Simulation summary

With MS0, we obtain for the (100) surface plane of Al5W2 (P4/mbm) (film thickness 4.6 Å) a work function Φ of 4.4 eV.
With LDA, we obtain for the (100) surface plane of CdPb2S3 (Imm2) (film thickness 8.4 Å) a VBM depth below vacuum of 5.0 eV.